Simulation summary

FeIr3Ga2 (P4/mmm) was studied in SevenNet-0 (machine-learned potential), where its volume equals 14 Å³ per atom. beta-KrF2 (P42/mnm) (at 3 GPa) was studied in HSE06+D3, where its calculated smallest direct gap equals 5.252 eV and its hole mass (harmonic mean over directions) equals 1.734 m_e. Mn3N2 (I4/mmm) was studied in DFT (PBEsol) (remark: not the ground state), where its lattice constant a equals 2.796 Å, its lattice constant c equals 11.86 Å, its density equals 6.903 g/cm³, its mean distance to the nearest neighbour equals 1.896 Å, its shortest distance from Mn to its first shell of neighbours equals 1.859 Å and its longest distance from Mn to its first shell of neighbours equals 1.995 Å. Experiment gives Mn3N2 (I4/mmm) a = 2.974, c = 12.126 Å (tetragonal). Within PET-OMat-S (machine-learned potential), Ga2HgAu (Cmcm) is found to have a formation energy of -0.1 eV per atom. Within MS2, BiAlPb2O6 (I4/m) is found to have an electron effective mass of 0.71 electron masses. Within mBEEF, C34H20F4O2 (P-1) (remark: doubtful) is found to have a hole mass (harmonic mean over directions) of 2.068 m_e. LiCd2GaSe3S (Cm) (Cm order with 50% unlike pairs) was studied in r2SCAN meta-GGA, where its volume equals 25 Å³ per atom. SnMo6Ge (P4/mmm) was studied in PET-MAD-S 1.6 (machine-learned potential), where its bulk modulus equals 197 GPa. PbCd2SSe2 (Cm) was studied in DFT (PBEsol) (remark: doubtful), where its electron effective mass equals 0.41 electron masses. Within HSE06+D3, HgP2 (P63/mmc) is found to have a volume of 23 Å³ per atom. Within optB86b-vdW, SnZnSe (R3m) (on the lattice of HgSnSe) is found to have a calculated band gap of 0.7 eV. Within rVV10, C8H6BrN3O2 (P-1) (at 2 GPa) is found to have a lowest optical phonon at the zone centre (negative if imaginary) of 52.27 cm⁻¹.